Computed values

We ran GFN1-xTB (tight binding) on GeSi<sub>5</sub>C<sub>2</sub> [No. 160] (remark: doubtful: it relaxed to a cell whose proportions differ from the given one's by over 8%) and found that its N(E) within ~0.2 eV of E<sub>F</sub> is 0.086 states/eV per atom. When TiWAl<sub>2</sub> [No. 47] is calculated with PBE+SOC, the N(E) within ~0.2 eV of E<sub>F</sub> is 0.527 states/eV per atom and the mean magnitude of the group velocity on the Fermi surface is 3.945 10⁵ m/s. We ran AM05 on B2 rhodium aluminide [No. 221] and found that its N(E) within ~0.2 eV of E<sub>F</sub> is 0.277 states/eV per atom. When VCoAg [No. 44] (+3% (001) biaxial strain) is calculated with PBE (remark: doubtful), the N(E) within ~0.2 eV of E<sub>F</sub> is 0.899 states/eV per atom, the mean magnitude of the group velocity on the Fermi surface is 1.937 10⁵ m/s, the E<sub>strain</sub> is 16.56 meV atom⁻¹ and the mean in-plane normal stress in the tension-positive convention is 6.678 GPa.